Formula, Theory, Remark, Result
F-43m NbFeSb(110)/R-3m RbDyO2(0001) stack, r²SCAN+rVV10 with HSE06 band edges, 4f levels left out, valence band offset of the film with respect to the substrate 0.13 eV; conduction band offset of the film with respect to the substrate -3.65 eV
film of P4_2/mnm IrO2(100) on P6_3/mmc MnAs(10-10), r²SCAN+rVV10, -, work of separation per unit area 2.26 J m⁻²; shortest interatomic distance across the interface 1.83 Å; contact potential difference 1.35 eV
P63/mmc Ti2AlN(0001) on P3121 GeO2(10-11), r²SCAN+rVV10 with HSE06 band edges, this method failed a lab check: a barrier's change between two metals on one substrate, φBn 0.23 eV; φBp 5.21 eV
EuSi2/Si(100) metal-semiconductor junction, r²SCAN, -, interface energy per unit area 1.22 J m⁻²
Fm-3m Ir(110)/Fd-3m La2Hf2O7(110) Schottky contact, r²SCAN+rVV10 with HSE06 band edges, this method failed a lab check: a barrier's change between two metals on one substrate, φBn 2.59 eV; φBp 3.32 eV
monolayer GaTe contacted by IrO2(110), r²SCAN+rVV10, -, unrelaxed W_sep 0.634 J m⁻²; interlayer distance 2.106 Å; contact work function 5.987 eV; vacuum level shift on adding the 2D layer -1.238 eV
junction between Si and Si1−xGex (x = 0.6875) on Ge(001), HSE06 with spin–orbit coupling, -, conduction band offset of the second layer with respect to the first layer 0.618 eV; valence band offset of the first layer with respect to the second layer -0.334 eV; calculated energy gap of the first layer 0.469 eV; calculated energy gap of the second layer 0.753 eV
"TiSi/Si(111) metal-semiconductor junction, with interfacial Mo", r²SCAN with HSE06 band edges, this method failed its lab check, φBn 0.40 eV; φBp 0.72 eV